Calculated properties

When Pnma CaMnO3(010) on P4/nmm SmSF(001) is calculated with r²SCAN+rVV10, the interfacial work of separation is 1.91 J m-2, the shortest film–substrate distance is 2.29 Å and the interfacial dipole is -0.935 eV.

When a MgCN$_{2}$(01$\bar{1}$2)/AgLaOS(102) junction is calculated with r²SCAN+rVV10, the interfacial work of separation is 0.587 J m-2, the shortest film–substrate distance is 2.03 Å and the interfacial dipole is -0.114 eV.

We ran r²SCAN+rVV10 on a LaSe(100)/Ta$_{5}$N$_{6}$(0001) junction and found that its interfacial work of separation is 1.69 J m-2, its shortest film–substrate distance is 2.53 Å and its contact potential difference is -1.70 eV.

When a cubic ZnS(100)/CdO(100) junction is calculated with r²SCAN+rVV10, the interfacial work of separation is 1.01 J m-2, the shortest film–substrate distance is 1.97 Å and the interfacial dipole is 1.10 eV.

When a Ru(10$\bar{1}$1)/NiSi(001) junction is calculated with r²SCAN+rVV10, the interfacial work of separation is 4.45 J m-2, the shortest film–substrate distance is 2.26 Å and the contact potential difference is 0.451 eV.

We ran r²SCAN+rVV10 on a GdAlO$_{3}$(001)/Hf$_{2}$N$_{2}$S(01$\bar{1}$1) junction and found that its interfacial work of separation is 1.34 J m-2, its shortest film–substrate distance is 2.06 Å and its interfacial dipole is -0.484 eV.

We ran r²SCAN+rVV10 on a CuCrO$_{2}$(1$\bar{1}$02)/BaO$_{2}$(001) junction and found that its interfacial work of separation is 0.704 J m-2, its shortest film–substrate distance is 1.97 Å and its interfacial dipole is 1.03 eV.

We ran r²SCAN+rVV10 on a Ho$_{2}$O$_{3}$(110)/t-HfO$_{2}$(100) junction and found that its interfacial work of separation is 3.27 J m-2, its shortest film–substrate distance is 2.08 Å and its interfacial dipole is -1.16 eV.

We ran r²SCAN+rVV10 on Ag(111) on Nb2O5(110) (B-type pentoxide structure) (remark: this method failed a lab check: a work of adhesion's change between two substrates) and found that its interfacial work of separation is 0.730 J m-2, its metal–substrate work of adhesion W$_{a}$ (not exceeding 2σ_metal) is 0.734 J m-2 and its contact angle (CA) is 114 deg.

We ran r²SCAN+rVV10 on the interface between Ag(111) and La-ended La$_{2}$SiO$_{5}$(010) (remark: this method failed a lab check: a work of adhesion's change between two substrates) and found that its interfacial work of separation is 0.650 J m-2, its metal–substrate work of adhesion W$_{a}$ (not exceeding 2σ_metal) is 0.651 J m-2 and its contact angle (CA) is 118 deg.

When P4/nmm CaHI(001) on R-3 CaSnO3(0001) is calculated with r²SCAN+rVV10, the interfacial work of separation is 0.268 J m-2, the shortest film–substrate distance is 3.29 Å and the interfacial dipole is 0.520 eV.

When a MnSe(100)/Ba$_{2}$NF(10$\bar{1}$4) junction is calculated with r²SCAN+rVV10, the interfacial work of separation is 1.18 J m-2, the shortest film–substrate distance is 2.01 Å and the interfacial dipole is 3.32 eV.